Computed values

crystal & system & method & remark & ¹⁷O QCC (C_Q) [MHz] \\
\hline
amorphous InGaZnO₄ cooled from the melt at 270 K/ps & O atom (bonded to 3 In and 1 Zn; 3.33 Å from the defect) at an O vacancy holding one H (charge -1; as H on metal; the missing O was bonded to 2 In and 2 Ga; nearest metals Ga at 1.8 Å, Ga at 2.3 Å, In at 2.5 Å, Zn at 3.4 Å and In at 3.5 Å) & HSE06 on r2SCAN geometries & such values missed their lab check; a learned potential made the glass; the structure isn't a minimum in HSE06; it may ionize in a larger cell; metals trap two of the electrons, and in HSE06 such forms are almost never as stable as charge +1; includes a lasting rearrangement of the glass & -1.68 \\